DFT results

rSCAN gives SbAlP2 (P3m1) an energy of formation of -0.15 eV/atom.

DFT (PBEsol) predicts that YAlN2 (P3m1) (-1.5% biaxial strain in the (0001) plane) has an elastic constant C13 of 115.5 GPa, an elastic constant C33 of 233.8 GPa, an elastic constant C44 of 23.50 GPa, an energy relative to the unstrained cell of 3.617 meV/atom, a mean in-plane stress, positive in tension of -2.686 GPa and a Poisson's ratio (Hill average) of 0.377.

DFT (PBEsol) predicts that CrB-type LaGa has a density of states within about 0.2 eV of the Fermi level of 0.941 states/eV per atom, a mean Fermi velocity of 2.315 10⁵ m/s, a Drude plasma energy (mean over directions) of 2.590 eV and a resistivity times mean free path, ρλ (mean over directions) of 25.17 10⁻¹⁶ Ω m².

DFT (PBEsol) gives GaYN2 (P-4m2) a static permittivity of 13.5.